Calculated properties

SiGe (F-43m) with P on 3.7% of the Si sites (8.7×10²⁰ cm⁻³) (ordered alloy, periodic array of neutral dopants, at the undoped r2SCAN lattice, no spin-orbit coupling) was studied in TASK on r2SCAN geometries (remark: not checked against measurements), where its Fermi level position above the CBM (pristine host, same electron density, compensating jellium) equals 0.263 eV.

4H-SiC:P (P63mc, [P] = 1.0×10²¹ cm⁻³, 2.08% of Si sites) (neutral dopants periodically arranged on quasi-cubic sites (4 C neighbors, symmetry 3m), undoped lattice constants from r2SCAN, SOC omitted) was studied in HSE06 on r2SCAN geometries (remark: not checked against measurements; another form is close in energy, and other methods may prefer it), where its EF relative to the CB edge equals 0.327 eV.

P63mc GaN containing 1.2×10²¹ cm⁻³ of Te_N substitutional defects (2.78% of N sites) (periodic neutral impurities, r2SCAN lattice of the undoped host, spin-orbit coupling neglected) was studied in r²SCAN (remark: not checked against measurements), where its EF relative to the CB edge (undoped host, rigid bands, equal number of added electrons) equals 1.338 eV and its g(EF) of the undoped host in the rigid-band model at equal electron concentration equals 2e+21 per eV per cm³.

Within r²SCAN, 3C-SiC (F-43m) with Bi on 6.25% of the C sites (3.0×10²¹ cm⁻³) (periodic array of neutral dopants, at the undoped r2SCAN lattice, no spin-orbit coupling) (remark: not checked against measurements) is found to have an EF relative to the CB edge (undoped host, rigid bands, equal number of added electrons) of 0.960 eV and a g(EF) of the undoped host in the rigid-band model at equal electron concentration of 5.6e+21 per eV per cm³.

the Ia-3 phase of In2O3 with hafnium incorporated at 3.12% of its indium sites (9.5×10²⁰ dopants per cm³) (neutral dopant in a periodic supercell, site coordinated by 6 O, undoped r2SCAN lattice parameters, site symmetry 2, without SOC) was studied in TASK on r2SCAN geometries (remark: not checked against measurements; another form is close in energy, and other methods may prefer it), where its EF relative to the CB edge equals 1.083 eV.

ZnO (P63mc) with Br on 2.78% of the O sites (1.2×10²¹ cm⁻³) (periodic array of neutral dopants, at the undoped r2SCAN lattice, no spin-orbit coupling) was studied in TASK on r2SCAN geometries (remark: not checked against measurements), where its Fermi level position above the CBM (pristine host, same electron density, compensating jellium) equals 1.150 eV.

Within LAK on r2SCAN geometries, GaN (space group P6_3mc) doped with 9.2×10²⁰ cm⁻³ of Se replacing 2.08% of the N atoms (periodic neutral impurities, r2SCAN lattice of the undoped host, spin-orbit coupling neglected) (remark: not checked against measurements) is found to have an EF relative to the CB edge (undoped host, rigid bands, equal number of added electrons) of 1.134 eV and a g(EF) of the undoped host in the rigid-band model at equal electron concentration of 1.7e+21 per eV per cm³.

the Ia-3 phase of In2O3 with hydrogen incorporated at 2.08% of its oxygen sites (9.5×10²⁰ dopants per cm³) (periodic neutral impurities, r2SCAN lattice of the undoped host, spin-orbit coupling neglected) was studied in HSE06 on r2SCAN geometries (remark: not checked against measurements), where its Fermi level position above the CBM (pristine host, same electron density, compensating jellium) equals 1.230 eV.

Within TASK on r2SCAN geometries, F-doped β-Ga2O3 (C2/m, 1.67% of O sites substituted, 9.5×10²⁰ cm⁻³) (uncharged dopants in a regular array, each next to 3 gallium atoms (1 in tetrahedral positions), r2SCAN lattice as before doping, mirror-only site symmetry, SOC ignored) (remark: not checked against measurements; another form is close in energy, and other methods may prefer it) is found to have a Fermi level position above the CBM (pristine host, same electron density, compensating jellium) of 0.976 eV.

the Ia-3 phase of In2O3 with tin incorporated at 1.56% of its indium sites (4.8×10²⁰ dopants per cm³) (neutral dopant in a periodic supercell, site coordinated by 6 O, undoped r2SCAN lattice parameters, site symmetry -3, without SOC) was studied in LAK on r2SCAN geometries (remark: not checked against measurements; another form is close in energy, and other methods may prefer it), where its Fermi level position above the CBM (pristine host, same electron density, compensating jellium) equals 0.814 eV.

rhombohedral (R3m) InGaZnO4 in which 1.56% of the O is replaced by H ([H] = 7.7×10²⁰ cm⁻³) (crystal with Ga and Zn in separate layers, periodic array of neutral dopants, site beside 1 Ga and 3 Zn, at the undoped r2SCAN lattice, no spin-orbit coupling) was studied in TASK on r2SCAN geometries (remark: not checked against measurements), where its Fermi level position above the CBM (pristine host, same electron density, compensating jellium) equals 0.925 eV.

Within LAK on r2SCAN+rVV10 geometries, 2H-MoSe2 (P63/mmc) substitutionally doped with bromine to 5.0×10²⁰ cm⁻³ (1.56% of the selenium sites) (layered bulk, periodic dopants (q = 0), undoped r2SCAN+rVV10 cell, w/o SOC) (remark: not checked against measurements; the sampled k-points may miss some valleys) is found to have a Fermi level position above the CBM (pristine host, same electron density, compensating jellium) of 0.109 eV.

Within r²SCAN, P-4m2 Si3Ge with 2.08% of the Ge atoms replaced by P (2.5×10²⁰ cm⁻³) (ordered alloy, periodic dopants in charge state q = 0, undoped lattice parameters from r2SCAN, w/o SOC) (remark: not checked against measurements; the sampled k-points may miss some valleys) is found to have a Fermi level position above the CBM (pristine host, same electron density, compensating jellium) of 0.252 eV.

rhombohedral (R3m) InGaZnO4 in which 4% of the Zn is replaced by Al ([Al] = 4.9×10²⁰ cm⁻³) (periodically doped crystal, Ga and Zn segregated by layer, neutral dopants, cell held at the pristine r2SCAN size and shape, no spin-orbit interaction) was studied in TASK on r2SCAN geometries (remark: not checked against measurements), where its EF relative to the CB edge (undoped host, rigid bands, equal number of added electrons) equals 0.714 eV and its g(EF) of the undoped host in the rigid-band model at equal electron concentration equals 1.2e+21 per eV per cm³.

Within r²SCAN, SnO2:Sb (P42/mnm, 2.08% of Sn sites, [Sb] = 5.7×10²⁰ cm⁻³) (periodic neutral impurities, r2SCAN lattice of the undoped host, spin-orbit coupling neglected) (remark: not checked against measurements) is found to have an EF relative to the CB edge (undoped host, rigid bands, equal number of added electrons) of 0.899 eV and a g(EF) of the undoped host in the rigid-band model at equal electron concentration of 1.2e+21 per eV per cm³.

F-43m InAs containing 5.6×10²⁰ cm⁻³ of Se_As defects (3.12% of As sites) (non-SOC calculation, ordered array of charge-neutral dopants, undoped r2SCAN+rVV10 cell parameters) was studied in HSE06 on r2SCAN geometries (remark: not checked against measurements; the sampled k-points may miss some valleys), where its EF relative to the CB edge equals 1.387 eV.